DFT results

DD-PBE0 on HSE06 geometries predicts that the C_O-Sn_Hf associate in m-hafnia (charge -1, spin 1/2, on the O site with 4 Hf at a mean 2.20 Å, about C1 symmetry, nucleus: Hf with 6 O at 2.05 to 2.28 Å and 1 C at 2.31 Å, 2.31 Å from the atom with the most spin) (remark: this charge is never the stable one) has a N↑ − N↓ in the atom's Voronoi cell of 0.073 electrons.
DD-PBE0 on HSE06 geometries predicts that the Al_Si-Cl_C associate in 4H-silicon carbide (4H polytype, charge -1, spin 1/2, on the hexagonal site of C and the quasi-cubic site of Si, about C1 symmetry, nucleus: Si with 4 C at 1.88 to 1.90 Å, 2.65 Å from the atom with the most spin) has a N↑ − N↓ in the atom's Voronoi cell of 0.056 electrons.